DFT results

Calculations on Ga$_4$AlP$_2$As$_3$ (space group Imm2, #44) (-1.2% (010) biaxial strain) with PBEsol yield a threshold energy for strong absorption (10 per micrometer) of 2.186 eV, an optical reflectance for 589 nm light of 37.81 %, a real part of the complex refractive index at 589 nm of 4.156, a real part of the complex refractive index at 193 nm of 1.118 and an optical constant k at λ = 193 nm of 2.692.
Calculations on C$_6$H$_{12}$N$_2$O$_4$ (space group P$\bar{1}$, #2) with rVV10 yield a threshold energy for strong absorption (10 per micrometer) of 3.441 eV, an optical reflectance for 589 nm light of 8.632 %, a real part of the complex refractive index at 589 nm of 1.832, an optical constant k at λ = 589 nm of 0.000, a real part of the complex refractive index at 193 nm of 2.065 and an optical constant k at λ = 193 nm of 0.367.